Computed values

Formula; Space group; Method; Result
tetragonal Na₂Mg₅Cu₄; No. 139; r2SCAN meta-GGA; "highest zone-centre vibrational wavenumber excluding the longitudinal-optical (LO) shift 286 1/cm; lowest optical phonon frequency 46 1/cm; frequency of Na vibrating in phase with its periodic images 85 1/cm"
cubic CsRb₂AlF₆; No. 216; r2SCAN meta-GGA; "highest zone-centre vibrational wavenumber excluding the longitudinal-optical (LO) shift 570 1/cm; frequency ω of the phonon with the highest infrared intensity 570 1/cm; fraction of the total IR intensity in the strongest line 69 %; integrated molar absorption coefficient of the strongest IR line 1521 km/mol per formula unit; volume-normalised total infrared band strength 12.27 km/mol per Å³"
cubic perovskite cesium calcium hydride; -; r2SCAN meta-GGA; "highest zone-centre vibrational wavenumber excluding the longitudinal-optical (LO) shift 1011 1/cm; lowest optical phonon frequency 115 1/cm; frequency of H vibrating in phase with its periodic images 708 1/cm"
laurionite-type lead hydroxybromide; -; r2SCAN meta-GGA; "highest zone-centre vibrational wavenumber excluding the longitudinal-optical (LO) shift 3736 1/cm; wavenumber of the most intense Raman band 69 1/cm; differential Raman cross-section per unit volume of the most intense peak above 50 cm⁻¹ 651.5 10⁻⁹ per cm and steradian; total Raman dS/dΩ (non-LO modes with ω > 50 cm⁻¹) 2357.3 10⁻⁹ per cm and steradian; Raman peak area ratio A_strongest/A_total for non-LO modes above 50 cm⁻¹ 28 %"
BaZr(BO3)2; R-3; r2SCAN meta-GGA; "highest zone-centre vibrational wavenumber excluding the longitudinal-optical (LO) shift 1254 1/cm; wavenumber of the most intense Raman band in the 700–1400 cm⁻¹ region 1254 1/cm; differential Raman cross-section per unit volume of the most intense peak between 700 and 1400 cm⁻¹ 62.8 10⁻⁹ per cm and steradian; total Raman efficiency S_tot in the 700–1400 cm⁻¹ window without LO lines 64.3 10⁻⁹ per cm and steradian; area of the dominant Raman band in the 700–1400 cm⁻¹ window normalised to the whole-spectrum area 26 %"
NaPd3Te2; P6/mmm; r2SCAN+rVV10; "highest zone-centre vibrational wavenumber excluding the longitudinal-optical (LO) shift 168 1/cm; lowest optical phonon frequency -35 1/cm"
monoclinic zinc selenite; No. 14; r2SCAN meta-GGA; "highest zone-centre vibrational wavenumber excluding the longitudinal-optical (LO) shift 838 1/cm; wavenumber of the most intense Raman band in the 700–1400 cm⁻¹ region 828 1/cm; differential Raman cross-section per unit volume of the most intense peak between 700 and 1400 cm⁻¹ 405.9 10⁻⁹ per cm and steradian; total Raman efficiency S_tot in the 700–1400 cm⁻¹ window without LO lines 455.0 10⁻⁹ per cm and steradian; area of the dominant Raman band in the 700–1400 cm⁻¹ window normalised to the whole-spectrum area 46 %"
trigonal Ge₂(BO₃)I; No. 150; r2SCAN+rVV10; "highest zone-centre vibrational wavenumber excluding the longitudinal-optical (LO) shift 1213 1/cm; wavenumber of the most intense Raman band in the 120–400 cm⁻¹ region 140 1/cm; differential Raman cross-section per unit volume of the most intense peak between 120 and 400 cm⁻¹ 2230.2 10⁻⁹ per cm and steradian; total Raman efficiency S_tot in the 120–400 cm⁻¹ window without LO lines 2989.2 10⁻⁹ per cm and steradian; area of the dominant Raman band in the 120–400 cm⁻¹ window normalised to the whole-spectrum area 71 %"